Simulation summary

1. CoIrSc [Pnma, No. 62]: GGA-PBE lattice parameter along the a axis 6.646 Å, b 3.979 Å, unit-cell parameter c 7.277 Å
2. TiCoNiSi6 [I4mm], at 6 GPa: GGA-PBEsol lattice parameter along the a axis 3.585 Å, unit-cell parameter c 18.79 Å, D_calc 4.594 g/cm^3, mean distance to the closest neighbouring atom 2.310 Å, average nearest-neighbor distance at the 8-coordinate Ti site 2.592 Å
3. CaO12Rb2V4 [I-4, No. 82]: PBE+U lattice parameter along the a axis 8.145 Å, unit-cell parameter c 10.82 Å
4. Hf2GeSiO8 [I-4]: GGA-PBEsol lattice parameter along the a axis 4.779 Å, unit-cell parameter c 10.40 Å, D_calc 8.185 g/cm^3, mean distance to the closest neighbouring atom 1.786 Å, minimum first-shell coordination distance d_min of Ge 1.771 Å, longest Ge bond length in the first coordination shell 1.771 Å
5. PbBi [C2/m], +0.5% uniaxial strain along [100]: GGA-PBE lattice parameter along the a axis 16.00 Å, b 4.742 Å, unit-cell parameter c 7.402 Å, D_calc 9.871 g/cm^3, mean distance to the closest neighbouring atom 3.194 Å, minimum first-shell coordination distance d_min of Pb 3.150 Å
6. silver sulfide [Cmcm, No. 63], -1.5% biaxial strain in the (001) plane: GGA-PBEsol lattice parameter along the a axis 4.597 Å, b 6.817 Å, unit-cell parameter c 7.374 Å, D_calc 7.123 g/cm^3, mean distance to the closest neighbouring atom 2.412 Å, minimum first-shell coordination distance d_min of Ag 2.399 Å; vs measured: unstrained Ag2S (beta): density = 7.32 g/cm³ (298 K)
7. O8Pb2V2Zn [Cmce, No. 64]: PBE+U lattice parameter along the a axis 7.438 Å, b 13.11 Å, unit-cell parameter c 8.432 Å
8. tin [Imma, No. 74], -1.5% biaxial strain in the (001) plane: GGA-PBEsol lattice parameter along the a axis 5.578 Å, b 5.860 Å, unit-cell parameter c 3.190 Å, D_calc 7.562 g/cm^3, mean distance to the closest neighbouring atom 2.967 Å, minimum first-shell coordination distance d_min of Sn 2.967 Å; vs measured: unstrained Sn (A5, I41/amd): density = 7.3 g/cm³ (298 K)
9. ordered Sn0.125Si0.875 [R3, No. 146]: GGA-PBEsol lattice parameter along the a axis 9.659 Å, unit-cell parameter c 5.700 Å, D_calc 3.411 g/cm^3, mean distance to the closest neighbouring atom 2.380 Å, minimum first-shell coordination distance d_min of Si 2.339 Å, longest Si bond length in the first coordination shell 2.846 Å
10. Al2O6ScY [P-3m1, No. 164]: GGA-PBEsol lattice parameter along the a axis 3.330 Å, unit-cell parameter c 11.45 Å, D_calc 4.286 g/cm^3, mean distance to the closest neighbouring atom 1.921 Å
11. β-copper aluminum oxide, +1% biaxial strain in the (010) plane: GGA-PBEsol lattice parameter along the a axis 5.262 Å, b 6.260 Å, unit-cell parameter c 5.349 Å, D_calc 4.619 g/cm^3, mean distance to the closest neighbouring atom 1.823 Å, minimum first-shell coordination distance d_min of Al 1.774 Å; vs measured: unstrained CuAlO2 (delafossite, R-3m): density = 5.06 g/cm³
12. Ca3Hg2 [P4/mbm]: GGA-PBE lattice parameter along the a axis 8.546 Å, unit-cell parameter c 4.231 Å, D_calc 5.604 g/cm^3, mean distance to the closest neighbouring atom 3.251 Å, minimum first-shell coordination distance d_min of Hg 3.239 Å, longest Hg bond length in the first coordination shell 3.394 Å; vs measured: a = 8.476, c = 4.197 Å (U3Si2 type)
13. Fe2KS6 [Fd-3m, No. 227]: GGA-PBE (remark: not the ground state) lattice parameter along the a axis 11.43 Å, D_calc 3.052 g/cm^3, mean distance to the closest neighbouring atom 2.374 Å, minimum first-shell coordination distance d_min of Fe 2.261 Å, longest Fe bond length in the first coordination shell 2.261 Å
14. LuCuNI [P3m1]: GGA-PBEsol lattice parameter along the a axis 3.717 Å, unit-cell parameter c 6.466 Å, D_calc 8.146 g/cm^3, mean distance to the closest neighbouring atom 2.157 Å
15. NbS4W [Cm, No. 8], +1.2% biaxial strain in the (100) plane: PBE+D3(BJ) lattice parameter along the a axis 11.88 Å, b 3.269 Å, unit-cell parameter c 5.676 Å, D_calc 6.182 g/cm^3, mean distance to the closest neighbouring atom 2.424 Å, minimum first-shell coordination distance d_min of S 2.412 Å
16. ordered Hf0.5Zr0.5O2 [P-4m2, No. 115], at 3 GPa: r²SCAN lattice parameter along the a axis 3.568 Å, unit-cell parameter c 5.162 Å, D_calc 8.431 g/cm^3, mean distance to the closest neighbouring atom 2.063 Å
17. Tb2VB4 [Ibam]: GGA-PBE lattice parameter along the a axis 8.332 Å, b 10.05 Å, unit-cell parameter c 5.239 Å
18. Zn3P2 [Pn-3m]: GGA-PBEsol lattice parameter along the a axis 5.620 Å, D_calc 4.828 g/cm^3, mean distance to the closest neighbouring atom 2.434 Å; vs measured: Zn3P2 (tetragonal, P42/nmc): density = 4.54 g/cm³ (calculated from unit cell)
19. CoFe4 [Fmmm, No. 69], +1% biaxial strain in the (001) plane: GGA-PBEsol lattice parameter along the a axis 2.822 Å, b 4.004 Å, unit-cell parameter c 19.68 Å, D_calc 8.429 g/cm^3, mean distance to the closest neighbouring atom 2.418 Å, minimum first-shell coordination distance d_min of Co 2.410 Å
20. ordered In0.5Al0.5N [P3m1, No. 156]: DFT-LDA lattice parameter along the a axis 3.283 Å, unit-cell parameter c 5.412 Å, D_calc 5.582 g/cm^3, mean distance to the closest neighbouring atom 1.940 Å
21. AsGa3Sb2 [I-4m2, No. 119], +3% biaxial strain in the (001) plane: DFT-LDA lattice parameter along the a axis 4.313 Å, unit-cell parameter c 17.14 Å, D_calc 5.496 g/cm^3, mean distance to the closest neighbouring atom 2.571 Å, minimum first-shell coordination distance d_min of As 2.520 Å, longest As bond length in the first coordination shell 2.520 Å
22. InN6Sc5 [Cmmm, No. 65], -1% biaxial strain in the (001) plane: GGA-PBEsol lattice parameter along the a axis 4.452 Å, b 13.38 Å, unit-cell parameter c 4.524 Å, D_calc 5.223 g/cm^3, mean distance to the closest neighbouring atom 2.197 Å, minimum first-shell coordination distance d_min of Sc 2.151 Å
23. GeTbV [Pnma, No. 62]: GGA-PBE lattice parameter along the a axis 7.192 Å, b 3.890 Å, unit-cell parameter c 8.582 Å
24. Mo3Sb2 [R-3m, No. 166], at 9 GPa: r²SCAN lattice parameter along the a axis 5.675 Å, unit-cell parameter c 19.87 Å, D_calc 9.556 g/cm^3, mean distance to the closest neighbouring atom 2.718 Å, minimum first-shell coordination distance d_min of Mo 2.665 Å, longest Mo bond length in the first coordination shell 2.956 Å